Crystal	Space group	System	Theory	Result
C40 niobium disilicide(11-20) surface	-	8.7 Å film	r2SCAN	electronic DOS in a window of about ±0.2 eV centered on the Fermi energy 0.322 states/eV per atom
TaMn2Si(110) surface	#225	6.2 Å film	HSE06	electronic DOS in a window of about ±0.2 eV centered on the Fermi energy 0.257 states/eV per atom; spin polarization near the Fermi level -73.46 %; highest spin moment of any atom 3.374 μ_B